HSE06 on r2SCAN geometries run on amorphous ternary oxide containing gallium and zinc in a mole ratio of 1 to 1, O atom (bonded to 2 Ga and 2 Zn; to 1 Ga and 2 Zn without the defect; 3.10 Å from the defect) at interstitial H (charge -1; as H on metal; nearest metals Zn at 1.7 Å, Zn at 1.7 Å, Ga at 3.1 Å, Ga at 3.2 Å and Ga at 3.4 Å) (remark: such values missed their lab check; a learned potential made the glass; usually not the lowest form at this charge) finished: C_Q(¹⁷O) = -2.99 MHz
DFT (r2SCAN) run on amorphous ternary oxide containing gallium and zinc in a mole ratio of 2 to 1, O atom (bonded to 3 Ga; 2.93 Å from the defect) at interstitial H (charge +1; as a hydroxyl; nearest metals Ga at 2.3 Å, Ga at 2.6 Å, Ga at 2.7 Å, Ga at 3.1 Å and Ga at 3.3 Å) (remark: such values missed their lab check; a learned potential made the glass; includes a lasting rearrangement of the glass) finished: C_Q(¹⁷O) = 5.60 MHz, EFG asymmetry parameter η = 0.20
DFT (r2SCAN) run on non-crystalline In–Ga–Zn oxide with [In]:[Ga]:[Zn] = 5:1:6, O atom (bonded to 1 In and 3 Zn; 3.50 Å from the defect) at interstitial H (charge -1; as a hydroxyl; nearest metals Zn at 2.3 Å, Zn at 2.4 Å, Zn at 2.5 Å, In at 2.9 Å and Zn at 2.9 Å) (remark: such values missed their lab check; a learned potential made the glass; it may ionize in a larger cell; metals trap two of the electrons, and in HSE06 such forms are almost never as stable as charge +1; includes a lasting rearrangement of the glass) finished: C_Q(¹⁷O) = 3.39 MHz, EFG asymmetry parameter η = 0.78
HSE06 on r2SCAN geometries run on non-crystalline In–Ga–Zn oxide with [In]:[Ga]:[Zn] = 3:1:1, O atom (neighbours Ga at 1.87 Å (which has 4 O), In at 2.04 Å (5 O), In at 2.04 Å (4 O); 2.4 Å from the defect) at an O vacancy holding one H (charge +1; as H on metal; the missing O was bonded to 4 In; nearest metals In at 2.1 Å, In at 2.3 Å, In at 2.3 Å, In at 2.5 Å and In at 3.1 Å) (remark: such values missed their lab check; a learned potential made the glass) finished: C_Q(¹⁷O) = 5.77 MHz, EFG asymmetry parameter η = 0.36
DFT (r2SCAN) run on non-crystalline In–Ga–Zn oxide with [In]:[Ga]:[Zn] = 1:4:1, O atom (bonded to 1 In, 1 Ga and 2 Zn; 2.99 Å from the defect) at interstitial H (charge -1; as H on metal; nearest metals Ga at 1.6 Å, Zn at 2.7 Å, Ga at 3.1 Å, Ga at 3.2 Å and Zn at 3.3 Å) (remark: such values missed their lab check; a learned potential made the glass; usually not the lowest form at this charge; the sign means little, as η is near 1) finished: C_Q(¹⁷O) = 1.73 MHz, EFG asymmetry parameter η = 0.98
LAK on r2SCAN geometries run on amorphous In-Ga-Zn oxide (In:Ga:Zn = 2:3:1), O atom (bonded to 1 In and 2 Ga; 3.09 Å from the defect) at interstitial H (charge +1; as a hydroxyl; nearest metals Ga at 2.5 Å, In at 2.6 Å, Ga at 2.7 Å, In at 2.9 Å and Ga at 2.9 Å) (remark: such values missed their lab check; a learned potential made the glass) finished: C_Q(¹⁷O) = 5.24 MHz
DFT (r2SCAN) run on non-crystalline In–Ga–Zn oxide with [In]:[Ga]:[Zn] = 4:1:1, O atom (bonded to 4 In; 2.64 Å from the defect) at an O vacancy holding two H (charge 0; as two H on metals; the missing O was bonded to 4 In; nearest metals In at 2.1 Å, In at 2.2 Å, In at 2.3 Å, In at 2.4 Å and Ga at 3.2 Å) (remark: such values missed their lab check; a learned potential made the glass) finished: C_Q(¹⁷O) = 2.33 MHz, EFG asymmetry parameter η = 0.69
DFT (r2SCAN) run on amorphous ternary oxide containing indium and zinc in a mole ratio of 1 to 2, O atom (bonded to 1 In and 3 Zn; 3.55 Å from the defect) at an O vacancy holding one H (charge +1; as H on metal; the missing O was bonded to 4 Zn; nearest metals Zn at 1.9 Å, Zn at 1.9 Å, Zn at 2.0 Å, Zn at 2.5 Å and Zn at 3.5 Å) (remark: such values missed their lab check; a learned potential made the glass) finished: C_Q(¹⁷O) = 3.35 MHz, EFG asymmetry parameter η = 0.77
HSE06 on r2SCAN geometries run on non-crystalline In–Ga–Zn oxide with [In]:[Ga]:[Zn] = 1:1:2, O atom (bonded to 2 Ga and 1 Zn; 2.76 Å from the defect) at an O vacancy holding one H (charge -1; as H on metal; the missing O was bonded to 1 Ga and 2 Zn; nearest metals Zn at 1.6 Å, Ga at 1.7 Å, Zn at 2.1 Å, Zn at 3.2 Å and Ga at 3.3 Å) (remark: such values missed their lab check; a learned potential made the glass; it may ionize in a larger cell; metals trap two of the electrons, and in HSE06 such forms are almost never as stable as charge +1) finished: C_Q(¹⁷O) = 4.38 MHz
HSE06 on r2SCAN geometries run on non-crystalline In–Ga–Zn oxide with [In]:[Ga]:[Zn] = 1:3:6, O atom (bonded to 2 In and 2 Zn at 2.00 to 2.32 Å), melt-quench model no. 6, without defects (remark: such values missed their lab check; a learned potential made the glass) finished: C_Q(¹⁷O) = -3.06 MHz
LAK on r2SCAN geometries run on amorphous Ga2O3, O atom (bonded to 3 Ga; 2.56 Å from the defect) at an O vacancy (charge +2; the missing O was bonded to 3 Ga; nearest metals Ga at 2.4 Å, Ga at 2.7 Å, Ga at 2.8 Å, Ga at 3.0 Å and Ga at 3.0 Å) (remark: such values missed their lab check; a learned potential made the glass) finished: C_Q(¹⁷O) = 3.29 MHz
HSE06 on r2SCAN geometries run on amorphous ternary oxide containing indium and gallium in a mole ratio of 2 to 1, O atom (bonded to 3 In; to 2 In and 1 Ga without the defect; 3.33 Å from the defect) at an O vacancy holding two H (charge 0; as two H on metals; the missing O was bonded to 2 In and 2 Ga; nearest metals In at 1.9 Å, Ga at 2.1 Å, In at 2.1 Å, Ga at 2.9 Å and Ga at 3.4 Å) (remark: such values missed their lab check; a learned potential made the glass; includes a lasting rearrangement of the glass) finished: C_Q(¹⁷O) = -3.03 MHz
DFT (r2SCAN) run on amorphous ternary oxide containing gallium and zinc in a mole ratio of 5 to 1, O atom (bonded to 3 Ga; 3.23 Å from the defect) at an O vacancy (charge 0; the missing O was bonded to 3 Ga; nearest metals Ga at 1.6 Å, Ga at 1.6 Å, Ga at 2.9 Å, Zn at 3.7 Å and Ga at 3.7 Å) (remark: such values missed their lab check; a learned potential made the glass) finished: C_Q(¹⁷O) = 5.69 MHz, EFG asymmetry parameter η = 0.36
HSE06 on r2SCAN geometries run on amorphous In-Ga oxide (In:Ga = 1:2), O atom (bonded to 2 In and 1 Ga at 1.85 to 2.07 Å), defect-free, quenched sample 3 (remark: such values missed their lab check; a learned potential made the glass) finished: C_Q(¹⁷O) = 4.70 MHz
HSE06 on r2SCAN geometries run on amorphous In-Ga-Zn oxide (In:Ga:Zn = 2:1:2), O atom (bonded to 3 In and 1 Zn at 1.97 to 2.23 Å), defect-free, quenched sample 6 (remark: such values missed their lab check; a learned potential made the glass; the sign means little, as η is near 1) finished: C_Q(¹⁷O) = -1.96 MHz
HSE06 on r2SCAN geometries run on amorphous ternary oxide containing gallium and zinc in a mole ratio of 1 to 5, O atom (bonded to 1 Ga and 3 Zn; 2.91 Å from the defect) at an O vacancy with one H 2.6 Å away (charge -1; as H on metal; the missing O was bonded to 1 Ga and 2 Zn; the metals nearest to the vacant site are Zn at 1.4 Å, Zn at 1.5 Å, Zn at 1.8 Å, Ga at 2.5 Å and Zn at 2.9 Å) (remark: such values missed their lab check; a learned potential made the glass; it may ionize in a larger cell; metals trap two of the electrons, and in HSE06 such forms are almost never as stable as charge +1) finished: C_Q(¹⁷O) = 2.20 MHz